Simulation summary

Q: What does LDA (VWN) give for Nb2W2Ta (space group I4/mmm, tetragonal)?
A: The density of states within about 0.2 eV of the Fermi level is 0.837 states/eV per atom.

Q: What does DFT-LDA give for CuCoRuTa (space group F-43m, cubic)?
A: The density of states within about 0.2 eV of the Fermi level is 1.230 states/eV per atom and the mean Fermi velocity is 2.277 10⁵ m/s.

Task: estimate the HSE06 hybrid DFT result for Co3Cd2B2 (space group Cmmm).
Answer: density of states within about 0.2 eV of the Fermi level 0.227 states/eV per atom, spin polarisation near the Fermi level -17.53 % and largest spin moment on one atom 1.969 μB

Q: What does r2SCAN meta-GGA give for Al2In3P4Sb (space group R3m, rhombohedral) (on the lattice of In3Ga2P4Sb)?
A: The density of states within about 0.2 eV of the Fermi level is 0.036 states/eV per atom.

Task: estimate the r²SCAN+D3(BJ) result for Pt2Se3Te (space group P3m1, trigonal) (-1% uniaxial strain along [1-100]).
Answer: density of states within about 0.2 eV of the Fermi level 0.248 states/eV per atom, energy relative to the unstrained cell 0.796 meV/atom and uniaxial stress, positive in tension -1.168 GPa

Q: What does r2SCAN meta-GGA give for ScTaB2 (space group Amm2)?
A: The density of states within about 0.2 eV of the Fermi level is 0.374 states/eV per atom, the mean Fermi velocity is 4.920 10⁵ m/s, the Drude plasma energy (mean over directions) is 4.618 eV and the resistivity times mean free path, ρλ (mean over directions) is 12.47 10⁻¹⁶ Ω m².

Task: estimate the vdW-DF-cx result for MoTiS2Te2 (space group P3m1, trigonal) (+4.5% shear strain between [11-20] and [0001]).
Answer: density of states within about 0.2 eV of the Fermi level 0.424 states/eV per atom, energy relative to the unstrained cell 1.168 meV/atom and shear stress 0.383 GPa

Task: estimate the r2SCAN meta-GGA result for Ta2Si3Ge5 (space group R3m, rhombohedral).
Answer: density of states within about 0.2 eV of the Fermi level 0.509 states/eV per atom

Q: What does DFT (PBEsol) give for NbHf3C2N2 (space group Cmmm, orthorhombic)?
A: The density of states within about 0.2 eV of the Fermi level is 0.295 states/eV per atom, the shear modulus (Hill average) is 195.0 GPa, the Young's modulus (Hill average) is 474.5 GPa, the Poisson's ratio (Hill average) is 0.217, the longitudinal speed of sound in a polycrystal is 6.639 km/s and the transverse speed of sound in a polycrystal is 3.992 km/s.

Task: estimate the vdW-DF3-opt2 result for AlIn2P3 (space group P-3m1, trigonal) (-2% biaxial strain in the (0001) plane).
Answer: density of states within about 0.2 eV of the Fermi level 0.505 states/eV per atom, energy relative to the unstrained cell 6.809 meV/atom and mean in-plane stress, positive in tension -2.753 GPa

Task: estimate the HSE06 hybrid DFT result for W3VCN3 (space group P-6m2, hexagonal).
Answer: density of states within about 0.2 eV of the Fermi level 0.345 states/eV per atom

Task: estimate the r2SCAN meta-GGA result for RuWV4 (space group Cmmm, orthorhombic) (-2% biaxial strain in the (001) plane).
Answer: density of states within about 0.2 eV of the Fermi level 0.475 states/eV per atom, energy relative to the unstrained cell 14.05 meV/atom and mean in-plane stress, positive in tension -8.637 GPa

Q: What does HSE06 hybrid DFT give for In2NAs (space group R3m, rhombohedral)?
A: The density of states within about 0.2 eV of the Fermi level is 0.127 states/eV per atom.

Task: estimate the BLYP result for Ga3AgSc2 (space group Pmm2, orthorhombic) (at 4 GPa).
Answer: density of states within about 0.2 eV of the Fermi level 0.593 states/eV per atom

Q: What does PBEsol+SOC give for LaMg2As2 (space group P-3m1, trigonal)?
A: The density of states within about 0.2 eV of the Fermi level is 0.384 states/eV per atom.

Task: estimate the HSE06 hybrid DFT result for Cr4NbTa (space group F-43m, cubic).
Answer: density of states within about 0.2 eV of the Fermi level 0.559 states/eV per atom, shear modulus (Hill average) 46.64 GPa, Young's modulus (Hill average) 132.3 GPa, elastic constant C11 294.0 GPa, elastic constant C12 256.6 GPa and elastic constant C44 84.42 GPa

Q: What does HISS give for Cu2GeTe3 (copper germanium telluride) (space group Imm2, orthorhombic) (-0.75% uniaxial strain along [001])?
A: The density of states within about 0.2 eV of the Fermi level is 0.033 states/eV per atom.

Task: estimate the HSE12s result for Zn2La2Ba (space group Cmmm, orthorhombic).
Answer: density of states within about 0.2 eV of the Fermi level 1.254 states/eV per atom, shear modulus (Hill average) 11.28 GPa, Young's modulus (Hill average) 28.03 GPa, Poisson's ratio (Hill average) 0.242, longitudinal speed of sound in a polycrystal 2.521 km/s and transverse speed of sound in a polycrystal 1.470 km/s

Q: What does r2SCAN meta-GGA give for Zn2Pd (space group P-3m1, trigonal)?
A: The density of states within about 0.2 eV of the Fermi level is 0.320 states/eV per atom and the mean Fermi velocity is 9.153 10⁵ m/s.

Q: What does DFT (PBEsol) give for Au3Pt (space group Pmm2, orthorhombic)?
A: The density of states within about 0.2 eV of the Fermi level is 0.432 states/eV per atom, the mean Fermi velocity is 7.433 10⁵ m/s, the Drude plasma energy (mean over directions) is 6.591 eV and the resistivity times mean free path, ρλ (mean over directions) is 9.439 10⁻¹⁶ Ω m².

Q: What does DFT (PBEsol) give for RuTi3CN3 (space group P4mm, tetragonal)?
A: The density of states within about 0.2 eV of the Fermi level is 0.453 states/eV per atom.

Q: What does r2SCAN meta-GGA give for CsCl-type iron monosilicide (-2% biaxial strain in the (110) plane) (remark: doubtful: the average over energy may be far from the value at the Fermi level itself, and can even change the other way)?
A: The density of states within about 0.2 eV of the Fermi level is 0.244 states/eV per atom.

Q: What does DFT-LDA give for Ga4Co3Ti (space group P4/mmm, tetragonal) (on the lattice of MnCo3Ga4) (remark: doubtful: a control may not isolate what it is meant to, or may not be quite as described)?
A: The density of states within about 0.2 eV of the Fermi level is 0.649 states/eV per atom.

Task: estimate the DFT (PBEsol) result for AgMgTe2 (space group Amm2, orthorhombic).
Answer: density of states within about 0.2 eV of the Fermi level 0.410 states/eV per atom, mean Fermi velocity 4.770 10⁵ m/s, shear modulus (Hill average) 15.12 GPa, Young's modulus (Hill average) 39.67 GPa, Drude plasma energy (mean over directions) 3.514 eV and resistivity times mean free path, ρλ (mean over directions) 24.05 10⁻¹⁶ Ω m²

Task: estimate the MS2 result for A15 PtNb3 (space group Pm-3n, cubic).
Answer: density of states within about 0.2 eV of the Fermi level 1.277 states/eV per atom

Q: What does r²SCAN+rVV10 give for 1T-vanadium(IV) selenide (-1% uniaxial strain along [0001])?
A: The density of states within about 0.2 eV of the Fermi level is 0.530 states/eV per atom, the mean Fermi velocity is 1.834 10⁵ m/s, the spin polarisation near the Fermi level is 83.47 % and the largest spin moment on one atom is 1.317 μB.

Task: estimate the TPSS result for Zn3CuCa2 (space group R-3m, rhombohedral).
Answer: density of states within about 0.2 eV of the Fermi level 0.544 states/eV per atom

Task: estimate the HISS result for Ga3MgBa (space group I-4m2, tetragonal).
Answer: density of states within about 0.2 eV of the Fermi level 0.279 states/eV per atom, shear modulus (Hill average) 37.90 GPa, Young's modulus (Hill average) 89.79 GPa, elastic constant C11 84.24 GPa, elastic constant C12 31.45 GPa and elastic constant C13 27.29 GPa

Task: estimate the DFT (PBEsol) result for CuBiOTe (space group P4/nmm) (-0.75% uniaxial strain along [100]).
Answer: density of states within about 0.2 eV of the Fermi level 0.101 states/eV per atom, energy relative to the unstrained cell 0.323 meV/atom and uniaxial stress, positive in tension -0.722 GPa

Q: What does LDA (VWN) give for Zr6C2N (space group P-31m, trigonal)?
A: The density of states within about 0.2 eV of the Fermi level is 0.954 states/eV per atom.

Q: What does SCAN give for AlZr4N3 (space group Pm-3m, cubic)?
A: The density of states within about 0.2 eV of the Fermi level is 0.352 states/eV per atom.

Task: estimate the r2SCAN meta-GGA result for NbIr (space group P2/m).
Answer: density of states within about 0.2 eV of the Fermi level 0.945 states/eV per atom